We ran HISS on Cl on O's site in amorphous InGaZnO4 (remark: a learned potential made the glass; not checked against measurements; some of its traps are shallow in r2SCAN, and may ionise in a larger cell) and found that its σ of ε(+1/-1) over sites is 0.49 eV.